DFT results

Task: estimate the DD-r²SCANH result for CsHg2GaTe4 in No. 23.
Answer: computed max. energy gap near EF 2.391 eV and computed energy of the lowest unoccupied state relative to the highest occupied state 2.391 eV

Q: What does r²SCAN+D3(BJ) give for a Zr3Se(110) slab in No. 82 (t_film = 7.8 Å)?
A: The surface energy σ is 1.80 J/m^2.

Q: What does GGA-PBEsol give for VRuCoGa in F-43m?
A: The B0 is 238 GPa.

Task: estimate the r²SCAN+SOC result for a neutral Zn-site vacancy in Sc4IrCu2Zn in No. 166 (32 atoms/cell).
Answer: density of states within about 0.4 eV of the Fermi energy 0.648 states/eV per atom

Task: estimate the vdW-DF2 result for the (0001) surface of Fe4CoAl2 in R-3m (17.3 Å film).
Answer: surface energy σ 2.19 J/m^2

Task: estimate the HSE12 result for a V2Sn(101) slab in No. 139 (t_film = 6.1 Å).
Answer: computed band-gap energy 0.00 eV

Task: estimate the HSE result for a Cd dopant on an Al site in FeAl2B2 in No. 127 (sublattice concentration 1/16) (remark: doubtful).
Answer: ΔE_sub 2.62 eV

Task: estimate the HSE result for a neutral C-on-Si antisite in Ge3SiC in No. 12 (30 atoms/cell).
Answer: density of states within about 0.4 eV of the Fermi energy 0.029 states/eV per atom

Q: What does TASK give for a CsLaSTe(11-20) slab in No. 160 (t_film = 11.2 Å)?
A: The computed direct band gap is 2.825 eV.

Task: estimate the MS2 result for the (110) surface of BeGeAs2 in I-42d (3.8 Å film).
Answer: IP 5.58 eV

Task: estimate the HSE result for a Ru2RhNi2Al5(110) slab in No. 99 (t_film = 6.3 Å).
Answer: computed band-gap energy 0.00 eV

Q: What does GGA-PBEsol give for PtAl3InGa in I212121?
A: The B0 is 92 GPa.